Calculated properties

Calculations on interstitial Mo in cubic BAs (F-43m) (neutral) with r²SCAN yield an on-site force constant of Mo (in any direction) of 26.9 eV/Å².